Computed values

## chlorine-for-sulfur substitution paired with a neighbouring sulfur vacancy within the same sulfur sublayer of free-standing 1L 2H-WS2
HSE06 results
remark: such sites, shapes and spins missed their lab check
total magnetic moment (spin only) in charge state -1: 0.0 μ_B
d(Cl–W) to the nearest neighbour at q = -1: 2.50 Å
Bader net charge on chlorine in charge state -1: -0.58 e